First-principles data

Task: estimate the DFT (r2SCAN) result for a Zn atom (bonded to 3 O; to 4 O without the defect; 1.91 Å from the defect) at an O vacancy (charge 0; the missing O was bonded to 2 In and 2 Zn; nearest metals In at 1.5 Å, Zn at 1.9 Å, Zn at 2.4 Å, In at 2.5 Å and Zn at 2.9 Å) in a-In-Zn-O (cation ratio In:Zn = 1:2) (remark: not checked against measurements; a learned potential made the glass; includes a lasting rearrangement of the glass; with the core hole its sign may differ).
Answer: ΔE<sub>B</sub>(Zn 1s, initial state) with respect to the pristine-film Zn average 0.79 eV and initial-state contribution to the Zn 1s binding energy shift, referenced to the same atom with no defect present 0.78 eV

Task: estimate the DFT (r2SCAN) result for a Zn atom (bonded to 4 O; 3.87 Å from the defect) at an O vacancy (charge 0; the missing O was bonded to 4 In; nearest metals In at 1.4 Å, In at 2.0 Å, In at 2.4 Å, In at 2.5 Å and Zn at 3.3 Å) in amorphous In-Zn oxide (In:Zn = 1:1) (remark: not checked against measurements; a learned potential made the glass; with the core hole its sign may differ).
Answer: ΔE<sub>B</sub>(Zn 1s, initial state) with respect to the pristine-film Zn average -0.15 eV and initial-state contribution to the Zn 1s binding energy shift, referenced to the same atom with no defect present 0.03 eV

Q: What does DFT (r2SCAN) give for a Zn atom (bonded to 3 O and 1 H; to 4 O without the defect; 1.76 Å from the defect) at interstitial H (charge -1; as H on metal; nearest metals Zn at 1.7 Å, Zn at 1.8 Å, Zn at 2.7 Å, Zn at 3.0 Å and Zn at 3.3 Å) in a-Ga-Zn-O (cation ratio Ga:Zn = 1:2) (remark: not checked against measurements; a learned potential made the glass; usually not the lowest form at this charge; includes a lasting rearrangement of the glass; without the cell's charged background, about 0.2 eV higher per unit of positive charge; with the core hole its sign may differ)?
A: The ΔE<sub>B</sub>(Zn 1s, initial state) with respect to the pristine-film Zn average is 0.03 eV and the initial-state contribution to the Zn 1s binding energy shift, referenced to the same atom with no defect present is 0.19 eV.

Task: estimate the DFT (r2SCAN) result for a Zn atom (bonded to 4 O; 3.58 Å from the defect) at interstitial H (charge +1; as a hydroxyl; nearest metals Zn at 2.4 Å, Zn at 2.5 Å, In at 2.5 Å, Ga at 2.7 Å and In at 2.7 Å) in amorphous InGaZnO_x (In/Ga/Zn molar ratio 2/1/3) (remark: not checked against measurements; a learned potential made the glass; includes a lasting rearrangement of the glass; without the cell's charged background, about 0.2 eV higher per unit of positive charge; with the core hole its sign may differ).
Answer: ΔE<sub>B</sub>(Zn 1s, initial state) with respect to the pristine-film Zn average -0.16 eV and initial-state contribution to the Zn 1s binding energy shift, referenced to the same atom with no defect present 0.04 eV